Compound, Symmetry, Case, Method, Enthalpy of formation [eV atom⁻¹], observed
tetragonal Al₂TeSe₂, I4₁md, -, r2SCAN, -0.88, -
monoclinic Cr₂O(PO₄), C2/c, -, HSE06, -2.29, -
perovskite TlCrO₃, -, -, r2SCAN, -1.59, -
LiIrSn4, I4/mcm, -, r2SCAN, -0.28, -
triclinic Y₂V₂O₇, P1̄, -, r2SCAN+U, -3.17, -
HfNb2C2, R-3m, -, r2SCAN, -0.78, -
CaTh3N4, Cmmm, -, r2SCAN+rVV10, -1.72, -
scheelite-type barium tungstate, I4₁/a, -, r2SCAN, -2.88, formation enthalpy -1703 kJ/mol (298 K)
Zr2Ti3Ge4, P21/c, -, r2SCAN, -0.89, -
Fe3Pd4Cu, P4/mmm, -, r2SCAN, -0.12, -
Li2SiSe3, Cmc21, -, r2SCAN, -1.01, -
tetragonal Zn₅Se₄S, I4̄, -, r2SCAN, -0.87, -
CaO3, Aea2, -, r2SCAN, -1.54, -
rhombohedral AlZrN₂, R3̄m, -, r2SCAN, -1.45, -
Ca3SiBr2, C2/m, -, r2SCAN+rVV10, -1.41, -
MgTi, Cmme, -, r2SCAN, 0.03, -
rutile manganese dioxide, -, -, PBEsol, -1.74, "formation enthalpy -520 kJ/mol (β, 298.15 K)"
cubic Sr₆HfO₈, Fm3̄m, -, r2SCAN+rVV10, -3.23, -
tetragonal SrIr₂Ge₂, I4/mmm, -, r2SCAN, -0.72, -
tetragonal TiP (titanium phosphide), I4₁md, NM calculation, r2SCAN, -1.10, "TiP (P63/mmc): formation enthalpy -282.8 kJ/mol, or -1.466 eV/atom (298 K)"
monoclinic Te₃Se, C2/m, -, r2SCAN+rVV10, 0.08, -
TcCo4Sn6, I-42m, -, r2SCAN, 0.21, -
monoclinic AsTeBr, C2/m, -, r2SCAN+rVV10, -0.23, -
hexagonal MgPt₂Ge, P6₃/mmc, -, r2SCAN+rVV10, -0.62, -